Relaxed structures from a DFT study of Au on Ge's site at the 90° Shockley partial in Ge (Fd-3m)

They can include metastable forms and reference structures, such as a clean host or a free molecule. Learned potentials proposed many of the starting structures, and made any amorphous part.

The defect in the dipole's cell (AuGe575, charge -1), relaxed in r2SCAN:
576
Lattice="19.6782 -19.7375 0.0104 21.9969 19.7375 -0.0297 0 0 16.0607" pbc="T T T"
Ge 20.496 -16.856 0.015
Ge 22.778 -16.016 0.013
Ge 15.712 -13.592 0.009
Ge 22.691 -13.557 0.009
Ge 18.033 -12.75 0.011
Ge 24.971 -12.687 0.006
Ge 11.003 -10.304 0.018
Ge 18.014 -10.28 0.008
Ge 24.952 -10.242 0.002
Ge 20.339 -9.454 0.006
Ge 20.38 -6.989 0.006
Ge 15.733 -6.163 0.001
Ge 22.707 -6.16 0
Ge 29.596 -6.159 0.015
Ge 8.612 -6.143 0.009
Ge 36.355 -3.847 0.009
Ge 8.529 -3.666 -0.002
Ge 15.839 -3.692 0.001
Ge 22.825 -3.698 -0.001
Ge 29.671 -3.705 0.022
Ge 3.829 -2.873 0.021
Ge 18.213 -2.881 0
Ge 18.529 -0.428 0.007
Ge 1.126 0.415 0.032
Ge 35.469 2.764 -0.019
Ge 7.669 2.92 -0.005
Ge 21.151 2.867 -0.001
Ge 14.354 3.02 0.015
Ge 30.566 3.645 0.047
Ge 23.496 3.701 -0.002
Ge 37.777 3.673 -0.01
Ge 16.657 3.763 0.002
Ge 30.618 6.126 0.035
Ge 16.718 6.2 0.004
Ge 23.606 6.163 -0.002
Ge 32.979 6.926 -0.008
Ge 19.025 7 -0.003
Ge 25.946 6.978 0.001
Ge 19.049 9.446 0.001
Ge 25.979 9.447 -0.002
Ge 12.156 9.463 -0.017
Ge 14.455 10.26 0.019
Ge 21.351 10.279 -0.007
Ge 28.311 10.268 0.01
Ge 21.317 12.736 -0.008
Ge 28.287 12.745 -0.004
Ge 16.734 13.47 -0.002
Ge 23.62 13.566 -0.011
Ge 23.524 16.026 -0.012
Ge 18.908 16.827 -0.012
Ge 3.492 -0.41 0.082
Ge 7.949 0.452 0.072
Ge 14.431 12.694 0.05
Ge 31.967 -2.863 0.158
Ge 13.924 0.641 0.274
Ge 32.629 -0.508 0.749
Ge 11.603 0.65 1.305
Ge 34.869 -0.655 1.811
Ge 11.038 3.002 1.84
Ge 12.199 -6.084 1.942
Ge 12.236 -3.578 1.874
Ge 24.357 0.407 1.93
Ge 8.713 7.074 1.936
Ge 17.027 -16.863 2.014
Ge 19.323 -16.02 2.021
Ge 19.224 -13.562 2.015
Ge 26.121 -13.522 1.998
Ge 14.491 -12.807 2.016
Ge 21.528 -12.733 2.013
Ge 14.497 -10.307 2.009
Ge 21.502 -10.274 2.01
Ge 28.379 -10.241 1.98
Ge 16.836 -9.469 2.018
Ge 30.692 -9.483 2
Ge 9.835 -9.437 2.026
Ge 23.806 -9.436 2.01
Ge 30.691 -7.063 2.004
Ge 16.878 -6.987 2.02
Ge 23.842 -6.984 2.008
Ge 9.844 -6.927 2.013
Ge 19.224 -6.172 2.015
Ge 26.152 -6.16 2
Ge 5.033 -3.683 2.034
Ge 19.337 -3.704 2.017
Ge 26.256 -3.706 2
Ge 35.253 -3.048 2.029
Ge 21.689 -2.875 2.004
Ge 28.57 -2.897 2.031
Ge 7.357 -2.824 2.043
Ge 14.682 -2.818 1.986
Ge 21.981 -0.421 1.985
Ge 28.849 -0.436 1.955
Ge 17.494 0.421 2.035
Ge 39.36 0.411 1.981
Ge 4.259 2.889 2.014
Ge 17.716 2.878 2.013
Ge 24.648 2.863 1.998
Ge 34.147 3.504 1.992
Ge 20.038 3.701 2.008
Ge 27.033 3.652 1.997
Ge 6.504 3.772 1.98
Ge 13.267 3.899 1.996
Ge 34.148 6.032 1.991
Ge 27.119 6.135 2.001
Ge 20.144 6.157 2.005
Ge 13.294 6.305 2.009
Ge 15.605 7.035 2.011
Ge 22.462 6.993 2.003
Ge 29.496 9.448 2.025
Ge 15.609 9.462 2.022
Ge 22.498 9.455 2.004
Ge 17.909 10.263 2.013
Ge 24.818 10.284 2.002
Ge 17.876 12.7 2.017
Ge 24.795 12.75 2.001
Ge 20.156 13.551 2.002
Ge 27.114 13.587 2.003
Ge 20.06 16.002 1.996
Ge 22.335 16.847 1.994
Ge 22.012 19.309 1.999
Ge 32.977 -6.259 2.094
Ge 32.966 -3.83 2.149
Ge 15.179 -0.386 2.083
Ge 4.667 0.438 2.088
Ge 31.678 2.766 2.097
Ge 29.473 6.953 2.052
Ge 7.082 -0.353 2.197
Ge 31.142 0.347 2.451
Ge 11.741 -0.356 3.608
Ge 11.133 -2.765 3.91
Ge 27.68 0.384 3.927
Ge 35.819 0.353 3.865
Ge 9.882 3.858 3.861
Ge 9.869 6.281 3.92
Ge 20.502 -16.85 4.03
Ge 22.782 -16.009 4.031
Ge 15.721 -13.588 4.019
Ge 22.684 -13.558 4.022
Ge 18.041 -12.753 4.023
Ge 24.972 -12.725 4.016
Ge 11.004 -10.308 4.027
Ge 18.02 -10.285 4.02
Ge 24.939 -10.281 4.014
Ge 20.342 -9.46 4.018
Ge 27.232 -9.459 3.996
Ge 13.333 -9.433 4.008
Ge 20.381 -6.998 4.017
Ge 27.241 -7.031 4.006
Ge 13.353 -6.927 3.985
Ge 29.55 -6.295 4.009
Ge 22.702 -6.165 4.014
Ge 8.683 -6.053 4.032
Ge 15.716 -6.133 4.026
Ge 29.582 -3.888 4.02
Ge 15.794 -3.651 4.033
Ge 22.813 -3.707 4.009
Ge 8.672 -3.531 4.024
Ge 3.801 -2.881 4.031
Ge 18.19 -2.866 4.027
Ge 25.136 -2.88 4.002
Ge 3.471 -0.419 4.036
Ge 25.364 -0.422 3.98
Ge 38.21 -0.439 3.957
Ge 1.143 0.425 4.012
Ge 20.876 0.412 4.026
Ge 28.161 2.819 4.035
Ge 35.48 2.82 3.977
Ge 14.29 2.908 3.98
Ge 21.159 2.867 4.013
Ge 7.616 3.019 4.014
Ge 16.602 3.709 4.016
Ge 23.503 3.7 4.003
Ge 37.802 3.68 3.989
Ge 16.695 6.162 4.017
Ge 23.615 6.168 4.006
Ge 32.993 6.918 4.009
Ge 19.008 6.973 4.013
Ge 25.957 6.988 4.002
Ge 12.157 7.076 4.013
Ge 19.04 9.422 4.014
Ge 12.152 9.495 4.019
Ge 25.997 9.467 4.005
Ge 14.466 10.248 4.037
Ge 21.34 10.267 4.012
Ge 28.332 10.315 4.018
Ge 21.309 12.725 4.01
Ge 28.334 12.807 4.009
Ge 16.73 13.505 4.032
Ge 23.609 13.556 4.006
Ge 23.507 16.014 4.001
Ge 18.913 16.842 4.006
Ge 36.355 -3.795 4.056
Ge 18.504 -0.412 4.082
Ge 14.036 0.445 4.063
Ge 30.604 3.585 4.14
Ge 30.634 6.09 4.082
Ge 14.451 12.671 4.066
Ge 31.811 -2.987 4.177
Ge 8.047 0.631 4.3
Ge 31.227 -0.641 4.743
Ge 10.358 0.642 5.341
Ge 28.91 -0.636 5.759
Ge 10.917 2.984 5.87
Ge 17.009 -16.866 6.037
Ge 19.312 -16.029 6.039
Ge 19.217 -13.569 6.035
Ge 26.117 -13.508 6.039
Ge 14.548 -12.747 6.029
Ge 21.522 -12.743 6.033
Ge 14.525 -10.267 6.015
Ge 21.49 -10.285 6.03
Ge 28.384 -10.254 5.999
Ge 23.794 -9.457 6.021
Ge 30.684 -9.456 6.034
Ge 9.836 -9.445 6.037
Ge 16.858 -9.45 6.026
Ge 16.893 -6.98 6.022
Ge 23.82 -7.009 6.023
Ge 30.683 -7.035 6.041
Ge 9.845 -6.938 6.035
Ge 19.236 -6.168 6.024
Ge 26.125 -6.201 6.015
Ge 12.194 -6.093 6.01
Ge 26.189 -3.765 6.017
Ge 5.015 -3.7 6.03
Ge 19.349 -3.707 6.022
Ge 12.225 -3.589 5.985
Ge 28.49 -3.017 6.002
Ge 21.698 -2.875 6.019
Ge 35.18 -2.929 6.028
Ge 7.319 -2.819 6.021
Ge 34.914 -0.457 5.961
Ge 21.985 -0.423 6.028
Ge 24.314 0.425 6.003
Ge 39.367 0.41 5.96
Ge 4.262 2.902 6.029
Ge 17.7 2.871 6.027
Ge 24.628 2.878 6.018
Ge 13.228 3.744 5.997
Ge 20.032 3.69 6.018
Ge 26.999 3.693 6.014
Ge 34.311 3.66 6.027
Ge 6.513 3.795 6.043
Ge 20.141 6.149 6.019
Ge 34.224 6.137 6.015
Ge 13.263 6.19 6.005
Ge 27.103 6.163 6.018
Ge 15.572 6.987 6.025
Ge 22.462 6.983 6.015
Ge 29.455 6.978 6.048
Ge 8.727 7.05 5.955
Ge 15.595 9.426 6.039
Ge 22.497 9.445 6.016
Ge 29.491 9.464 6.028
Ge 17.9 10.235 6.021
Ge 24.817 10.271 6.014
Ge 17.879 12.675 6.02
Ge 24.789 12.738 6.011
Ge 20.154 13.552 6.016
Ge 27.104 13.574 6.013
Ge 20.069 16.01 6.013
Ge 22.346 16.852 6.012
Ge 22.048 19.32 5.993
Ge 32.984 -6.266 6.081
Ge 32.959 -3.845 6.132
Ge 14.638 -2.817 6.067
Ge 6.801 -0.381 6.13
Ge 4.496 0.434 6.07
Ge 17.326 0.426 6.095
Ge 31.984 2.804 6.132
Ge 14.898 -0.348 6.202
Ge 32.634 0.39 6.42
Ge 10.228 -0.389 7.62
Ge 27.913 0.356 7.837
Ge 10.854 -2.802 7.916
Ge 36.036 0.371 7.949
Ge 9.885 3.844 7.911
Ge 22.776 -16.017 8.047
Ge 15.726 -13.572 8.046
Ge 22.688 -13.559 8.042
Ge 18.045 -12.741 8.046
Ge 24.968 -12.691 8.038
Ge 11.005 -10.301 8.048
Ge 18.018 -10.273 8.041
Ge 24.947 -10.248 8.033
Ge 13.343 -9.459 8.026
Ge 20.341 -9.451 8.038
Ge 27.249 -9.429 8.007
Ge 13.379 -6.969 8.002
Ge 20.378 -6.988 8.038
Ge 27.274 -6.988 8.023
Ge 15.734 -6.161 8.033
Ge 22.703 -6.162 8.033
Ge 29.582 -6.186 8.045
Ge 8.613 -6.143 8.04
Ge 36.335 -3.805 8.007
Ge 8.53 -3.666 8.029
Ge 15.84 -3.691 8.033
Ge 22.813 -3.701 8.034
Ge 29.62 -3.74 8.049
Ge 18.214 -2.881 8.032
Ge 25.144 -2.873 8.023
Ge 18.529 -0.428 8.041
Ge 25.504 -0.425 7.951
Ge 38.342 -0.439 7.994
Ge 20.866 0.413 8.022
Ge 28.195 2.823 7.98
Ge 35.512 2.811 8.043
Ge 7.668 2.921 8.025
Ge 21.148 2.866 8.029
Ge 14.353 3.019 8.046
Ge 23.491 3.701 8.025
Ge 37.815 3.698 8.033
Ge 16.656 3.763 8.033
Ge 30.637 6.104 8.035
Ge 16.717 6.2 8.035
Ge 23.604 6.163 8.026
Ge 9.861 6.267 7.965
Ge 32.994 6.93 8.022
Ge 12.16 7.04 8.007
Ge 19.026 6.995 8.027
Ge 25.943 6.981 8.026
Ge 19.051 9.439 8.029
Ge 25.978 9.45 8.026
Ge 12.158 9.462 8.015
Ge 14.461 10.249 8.047
Ge 21.35 10.279 8.023
Ge 28.309 10.275 8.035
Ge 21.318 12.736 8.022
Ge 28.287 12.75 8.024
Ge 16.728 13.497 8.012
Ge 23.621 13.566 8.02
Ge 23.528 16.027 8.02
Ge 18.903 16.831 8.015
Ge 20.494 -16.855 8.051
Ge 3.831 -2.87 8.054
Ge 3.494 -0.408 8.119
Ge 1.129 0.417 8.073
Ge 7.949 0.452 8.102
Ge 30.609 3.605 8.055
Ge 14.441 12.679 8.076
Ge 31.935 -2.99 8.176
Ge 13.925 0.64 8.305
Ge 32.505 -0.645 8.676
Ge 11.604 0.649 9.335
Ge 34.792 -0.645 9.779
Ge 12.237 -3.579 9.906
Ge 11.039 3.002 9.871
Ge 26.121 -13.523 10.03
Ge 21.527 -12.734 10.047
Ge 14.497 -10.307 10.043
Ge 21.501 -10.275 10.043
Ge 28.377 -10.243 10.012
Ge 30.69 -9.488 10.031
Ge 23.805 -9.436 10.043
Ge 30.688 -7.068 10.039
Ge 23.84 -6.984 10.04
Ge 9.844 -6.928 10.043
Ge 19.224 -6.172 10.048
Ge 26.151 -6.161 10.031
Ge 12.199 -6.085 9.974
Ge 26.252 -3.707 10.032
Ge 35.233 -3.037 10.033
Ge 21.688 -2.876 10.042
Ge 14.682 -2.818 10.018
Ge 21.981 -0.421 10.026
Ge 28.79 -0.436 9.957
Ge 24.355 0.408 9.978
Ge 39.351 0.408 10.035
Ge 4.259 2.889 10.047
Ge 17.716 2.879 10.045
Ge 24.647 2.863 10.019
Ge 34.153 3.509 10.044
Ge 20.038 3.7 10.04
Ge 27.032 3.656 10.009
Ge 6.504 3.772 10.011
Ge 13.268 3.899 10.027
Ge 34.147 6.037 10.03
Ge 27.118 6.137 10.02
Ge 20.144 6.156 10.036
Ge 13.294 6.304 10.04
Ge 15.605 7.034 10.044
Ge 22.463 6.992 10.034
Ge 8.712 7.072 9.967
Ge 29.497 9.442 10.037
Ge 22.499 9.454 10.034
Ge 17.909 10.262 10.032
Ge 24.819 10.283 10.032
Ge 17.875 12.7 10.026
Ge 24.795 12.749 10.031
Ge 20.155 13.552 10.03
Ge 27.115 13.587 10.033
Ge 20.057 16.003 10.023
Ge 22.333 16.847 10.024
Ge 22.007 19.309 10.04
Ge 17.024 -16.865 10.066
Ge 19.321 -16.021 10.061
Ge 19.223 -13.563 10.053
Ge 14.492 -12.807 10.053
Ge 16.836 -9.469 10.051
Ge 9.836 -9.439 10.057
Ge 16.877 -6.988 10.053
Ge 32.982 -6.295 10.121
Ge 5.035 -3.683 10.066
Ge 19.336 -3.704 10.052
Ge 28.566 -2.899 10.066
Ge 7.358 -2.824 10.075
Ge 15.18 -0.386 10.115
Ge 4.67 0.438 10.122
Ge 17.495 0.421 10.069
Ge 31.675 2.794 10.133
Ge 29.475 6.944 10.055
Ge 15.609 9.462 10.055
Ge 32.973 -3.878 10.176
Ge 7.085 -0.353 10.228
Ge 31.076 0.385 10.321
Ge 11.741 -0.357 11.639
Ge 11.133 -2.765 11.94
Ge 35.696 0.287 11.933
Ge 9.883 3.857 11.892
Ge 24.976 -12.72 12.047
Ge 24.945 -10.274 12.045
Ge 13.328 -9.438 12.041
Ge 27.239 -9.448 12.027
Ge 20.381 -7.001 12.049
Ge 27.255 -7.015 12.037
Ge 13.351 -6.93 12.017
Ge 29.565 -6.267 12.041
Ge 22.704 -6.164 12.047
Ge 36.361 -3.824 12.048
Ge 22.82 -3.706 12.044
Ge 25.147 -2.877 12.039
Ge 25.395 -0.422 12.02
Ge 38.144 -0.45 11.984
Ge 1.145 0.424 12.045
Ge 27.722 0.391 11.98
Ge 28.145 2.838 12.049
Ge 35.428 2.771 12.048
Ge 14.29 2.908 12.011
Ge 21.163 2.868 12.044
Ge 7.617 3.018 12.045
Ge 16.603 3.71 12.047
Ge 23.509 3.699 12.032
Ge 37.76 3.65 12.032
Ge 16.695 6.164 12.049
Ge 23.618 6.166 12.035
Ge 9.869 6.28 11.951
Ge 32.981 6.911 12.046
Ge 19.007 6.976 12.042
Ge 25.962 6.984 12.03
Ge 12.156 7.074 12.044
Ge 19.038 9.426 12.04
Ge 25.998 9.464 12.033
Ge 21.34 10.267 12.041
Ge 28.336 10.304 12.042
Ge 21.307 12.724 12.038
Ge 28.336 12.798 12.035
Ge 16.732 13.485 12.041
Ge 23.608 13.554 12.036
Ge 23.504 16.011 12.031
Ge 18.908 16.841 12.03
Ge 20.505 -16.852 12.065
Ge 22.784 -16.007 12.064
Ge 15.702 -13.611 12.058
Ge 22.687 -13.555 12.055
Ge 18.026 -12.766 12.057
Ge 11.001 -10.313 12.06
Ge 18.014 -10.295 12.053
Ge 20.338 -9.465 12.051
Ge 8.683 -6.055 12.062
Ge 15.714 -6.135 12.058
Ge 29.624 -3.851 12.053
Ge 15.793 -3.652 12.065
Ge 8.672 -3.533 12.055
Ge 3.8 -2.884 12.062
Ge 18.189 -2.866 12.06
Ge 3.473 -0.421 12.068
Ge 18.506 -0.412 12.117
Ge 14.035 0.446 12.094
Ge 20.88 0.413 12.066
Ge 30.616 6.104 12.09
Ge 12.151 9.493 12.05
Ge 14.463 10.248 12.072
Ge 14.447 12.67 12.109
Ge 31.866 -2.951 12.177
Ge 30.556 3.616 12.169
Ge 8.05 0.63 12.331
Ge 31.42 -0.536 12.577
Ge 10.359 0.642 13.372
Ge 29.067 -0.589 13.771
Ge 10.918 2.984 13.9
Ge 14.509 -10.292 14.046
Ge 28.384 -10.252 14.03
Ge 26.144 -6.178 14.046
Ge 12.192 -6.094 14.041
Ge 26.235 -3.737 14.047
Ge 12.223 -3.59 14.015
Ge 28.547 -2.963 14.036
Ge 34.81 -0.651 14.022
Ge 24.34 0.421 14.042
Ge 39.343 0.396 13.977
Ge 24.631 2.877 14.049
Ge 13.229 3.744 14.028
Ge 20.035 3.694 14.049
Ge 26.997 3.691 14.049
Ge 13.263 6.19 14.036
Ge 20.142 6.154 14.049
Ge 22.465 6.982 14.045
Ge 8.728 7.052 13.986
Ge 22.498 9.445 14.046
Ge 17.898 10.236 14.049
Ge 24.819 10.268 14.044
Ge 17.875 12.674 14.046
Ge 24.789 12.735 14.04
Ge 20.151 13.548 14.044
Ge 27.106 13.566 14.042
Ge 20.061 16.005 14.041
Ge 22.34 16.85 14.039
Ge 22.034 19.316 14.015
Ge 16.999 -16.879 14.067
Ge 19.303 -16.035 14.068
Ge 19.214 -13.574 14.066
Ge 26.119 -13.507 14.069
Ge 14.508 -12.782 14.061
Ge 21.52 -12.742 14.063
Ge 21.494 -10.283 14.06
Ge 16.845 -9.464 14.056
Ge 30.683 -9.453 14.064
Ge 9.833 -9.447 14.069
Ge 23.8 -9.448 14.052
Ge 16.888 -6.99 14.053
Ge 23.835 -6.997 14.054
Ge 30.682 -7.031 14.073
Ge 9.843 -6.941 14.065
Ge 19.232 -6.174 14.054
Ge 32.972 -6.242 14.117
Ge 5.015 -3.706 14.059
Ge 19.349 -3.71 14.053
Ge 35.239 -3.04 14.06
Ge 21.7 -2.876 14.051
Ge 7.318 -2.821 14.05
Ge 14.636 -2.817 14.098
Ge 22.001 -0.423 14.062
Ge 4.499 0.434 14.099
Ge 17.323 0.427 14.125
Ge 4.265 2.902 14.059
Ge 17.703 2.872 14.058
Ge 34.168 3.564 14.065
Ge 6.515 3.796 14.073
Ge 34.179 6.073 14.05
Ge 27.103 6.162 14.05
Ge 15.571 6.989 14.058
Ge 29.455 6.976 14.082
Ge 15.592 9.429 14.074
Ge 29.489 9.459 14.058
Ge 32.96 -3.814 14.177
Ge 6.802 -0.383 14.159
Ge 14.896 -0.348 14.233
Ge 31.763 2.714 14.17
Au 32.61 0.414 14.49
Ge 10.228 -0.389 15.651
Ge 10.853 -2.802 15.946
Ge 35.993 0.319 15.944
Ge 27.999 0.36 15.868
Ge 9.885 3.845 15.941
Ge 27.254 -9.417 16.037
Ge 13.378 -6.971 16.031
Ge 25.161 -2.866 16.048
Ge 25.559 -0.422 15.983
Ge 38.322 -0.448 16.011
Ge 20.865 0.414 16.046
Ge 28.186 2.835 16.029
Ge 9.861 6.267 15.995
Ge 12.16 7.041 16.037
Ge 13.339 -9.461 16.055
Ge 27.288 -6.973 16.053
